formula & symmetry & case & functional & electron work function [eV] \\
\hline
rhombohedral Cu2 Ru1 Y4 Zn1 (112̄0) surface & R3̄m, rhombohedral & thickness t = 4.9 Å & HSE06 & 2.9 \\
tetragonal Mg1 Rh5 Ta4 (110) surface & P4/mmm, tetragonal & thickness t = 8.2 Å & HSE06 & 4.5 \\